Simulation summary

hexagonal TiTaAg2 (P-6m2, No. 187) was studied in DFT (r2SCAN), where its Drude plasma energy ħω_p averaged over directions equals 4.457 eV, its Drude plasma frequency for light polarized in the basal plane equals 4.657 eV, its Drude plasma frequency for light polarized along c equals 4.025 eV, its (ρλ)_avg over directions equals 11.77 10⁻¹⁶ Ω m², its ab-plane ρ × λ equals 10.78 10⁻¹⁶ Ω m² and its (ρλ)_c equals 14.38 10⁻¹⁶ Ω m².